Simulation summary

Task: estimate the PET-MAD, harmonic, on a structure that the potential relaxed and DFT didn't result for RbClO$_{3}$ (rubidium chlorate) (R3m) (remark: without LO-TO splitting).
Answer: highest optical phonon frequency at Γ 935 cm-1

Task: estimate the vdW-DF3-opt2 result for Aurivillius-phase strontium bismuth niobate (Cmc2$_{1}$) (remark: without LO-TO splitting).
Answer: highest optical phonon frequency at Γ 863 cm-1